Simulation summary

Crystal; Symmetry; Case; Theory; Result
Ag2PbGeO4; P-3m1; at 4 GPa; DFT-LDA; ΔV/V0 -3.963 %
Hg5S2Se2Te; R3m; -; Stillinger-Weber (force field); average volume per atom 28 Å3/atom